Calculated properties

Within PET-OMat-S (machine-learned potential), AgCuSb (space group P4/nmm) is found to have a lowest optical phonon at the zone centre (negative if imaginary) of 50.01 cm⁻¹.